First-principles data

According to r2SCAN on HSE06 geometries, a vacancy adjacent to a substitutional Se dopant in Si (charge +1, spin 1/2, about Cs symmetry, nucleus: Si with 4 Si at 2.36 Å, 3.81 Å from the atom with the most spin) (remark: the isotropic part lacks core polarization) has an isotropic HFCC of ²⁹Si of -27.5 MHz and an A$_{dip}$(²⁹Si) (A∥ = A$_{iso}$ + 2A_dip) of -4.79 MHz.